First-principles data

Compound; Space group; Case; Functional; Remark; Result
Mg4Se3S; Pm-3m; -; PBEsol; -; "ω_max(Γ) of the simulation cell 345.6 cm-1; mixing energy relative to MgS and MgSe in the Fm-3m structure 15.83 meV per atom"
PtSrP; P6_3/mmc; -; PBEsol+SOC; -; volume 21.5 Å³/atom
Mg2Hg2STe2Se; Amm2; -; vdW-DF-cx; -; formation energy -0.65 eV per atom
Mo2ZrTe6; P-31m; -; r2SCAN+rVV10; -; lowest zone-center optical phonon frequency (negative if imaginary) -46.61 cm-1
AuScMg2; P4mm; -; WC; doubtful; average Fermi velocity 5.232 10⁵ m/s
TiMoSSe3; P3m1; +0.8% biaxial strain in the (0001) plane; vdW-DF-cx; -; D(E) averaged from about 0.2 eV below to about 0.2 eV above EF 0.354 states/eV per atom
Pb2Hg4Se3S3; P1; -; LDA; -; formation energy -0.25 eV per atom
Sr2AsCl; R-3m; -; PBEsol+D3; -; volume 29.6 Å³/atom
SnZrHfC; P-6m2; -; r2SCAN; -; "phonon contribution to the basal-plane electrical resistivity at room temperature 14.27 μΩ·cm; ρc (phonon-limited, 300 K) 53.30 μΩ·cm; dimensionless electron–phonon coupling λel-ph 0.376; conduction-electron mean free path at room temperature 8.366 nm"
Al5CuRh4; P-6m2; -; PBEsol; -; formation energy -0.65 eV per atom
HfTiSb; I4mm; -; AM05; doubtful: it includes the strain energy of another functional's geometry; formation energy -0.45 eV per atom
BiIn2SbS2; Cm; -; PET-OMat-S+D3(BJ) (machine-learned potential); -; "ω_max(Γ) of the simulation cell 268.1 cm-1; mixing energy relative to InSbS and InBiS in the C2/m structure 0.491 meV per atom"
Sr2OIBr; Ima2; +0.75% biaxial strain in the (100) plane; vdW-DF-cx; -; calculated bandgap energy 3.52 eV
NbWS2Se2; P-6m2; on the lattice of WVS2Se2; r2SCAN; -; D(E) averaged from about 0.2 eV below to about 0.2 eV above EF 0.459 states/eV per atom
HgCa; Cmcm; -; AM05; -; "D(E) averaged from about 0.2 eV below to about 0.2 eV above EF 0.835 states/eV per atom; average Fermi velocity 4.086 10⁵ m/s"
Al2CuPt3; P3m1; on the lattice of Ag3CuAl2; PET-OMat-S (machine-learned potential); -; lowest zone-center optical phonon frequency (negative if imaginary) 22.35 cm-1
monoclinic Cu2GeS3; Cc; -; MACE-MPA-0 (machine-learned potential); -; volume 18.7 Å³/atom
ruthenium aluminide; P2_13; on the lattice of PtAl; r2SCAN; -; "dimensionless electron–phonon coupling λel-ph 0.544; conduction-electron mean free path at room temperature 2.376 nm"
AlTi2Sb3; P-4m2; -; MACE-MPA-0 (machine-learned potential); -; "elastic constant C44 49.64 GPa; Voigt-Reuss-Hill Poisson ratio ν_VRH 0.244; polycrystalline longitudinal sound velocity 4.994 km s⁻¹; polycrystalline transverse sound velocity 2.907 km s⁻¹; Debye characteristic temperature from elastic data 351.1 K"
CuLiBaSi; R3m; -; PET-MAD-S 1.6 (machine-learned potential); -; formation energy -0.35 eV per atom
TiO3; R-3m; -; HSE06; -; net magnetization 0.50 Bohr magnetons per atom
Hg2Pb4Se2TeS3; C2; -; HSE06; -; calculated direct band gap 1.198 eV
InGa3Al2P6; Pmm2; -; r2SCAN; -; "lattice parameter along the a axis 3.909 angstrom; lattice parameter b 11.74 angstrom; length of lattice vector c 5.534 angstrom; ρ 3.685 g/cm^3; mean nearest-neighbor separation 2.376 angstrom"
RbH2I; Pmmn; -; HISS; -; calculated bandgap energy 5.65 eV